DFT results

gaseous AgCl(CNMe) (name: chloro(methyl isocyanide)silver) was studied in binary-encounter-Bethe (BEB) theory on Hartree-Fock orbitals with an ωB97M-V threshold (remark: not checked against measurements; Hartree-Fock's electronic state may differ from DFT's), where its total electron impact ionisation cross-section at 70 eV equals 14.4 Å², its total electron impact ionisation cross-section at 100 eV equals 14.2 Å², its total electron impact ionisation cross-section at 200 eV equals 11.5 Å², its total electron impact ionisation cross-section at 500 eV equals 6.97 Å² and its total electron impact ionisation cross-section at 1000 eV equals 4.28 Å².
Within r²SCAN on r²SCAN+rVV10 geometries, an O atom (in CH4GaO; bonded to H and Ga; accepting an H bond from O) of the adsorbed product of the step O-GaMe2* + H2O → O-GaMe(OH)* + CH4 (earlier: GaMe3 binds at O-H and loses Me as CH4) on low-cristobalite SiO2 (101) facet terminated by single silanols at 4.9/nm² (adsorption density 0.61 nm⁻²) (remark: the product may have lower forms) is found to have a Bader charge on O in the ground state of -1.27 e, a net Bader charge of the core-ionized oxygen atom, core-hole charge included of -0.75 e and a Bader electrons gained by the adsorbate upon core-hole creation (overestimates the charge transfer) of 0.16.
The reaction MoO2Cl2 → MoO2Cl2* (between the inhibitors) at a full inhibitor layer of pyridine (bound by pyridine → C5H4N* + ½ H2; 4.7 per nm²) on clean (110) facet of W (A = 1.48 nm², P = 10 Pa) was studied in transition-state theory on optB88-vdW//r²SCAN+rVV10 (remark: not checked against measurements; from a constrained structure, not a true saddle; the adsorbed precursor is ionized, so this holds only at about one per cell; the inhibitors move aside, over an unknown barrier; the top may be a constrained point on the way into the layer; with estimated vibrations), where its common logarithm of the forward reaction rate coefficient (per second, from the adsorbed state) at 400 °C equals 6.4.
Within r²SCAN+rVV10, the reaction Si-Si + HF → Si-F + H-Si of one molecule with one Si-Si bond in SiOₓ glass (x = 1.5, simulated as Si44O66) (one scissile bond of 2.33 Å chosen for a low-energy transition state, 2 O and 2 Si around the attacked Si, 2 O and 2 Si around the leaving Si at 101°, 111° and 122° to the scissile bond) (remark: not checked against measurements; the glass is a bond-switching model) is found to have a reactant complex energy with respect to the isolated molecule and the empty glass of -0.43 eV.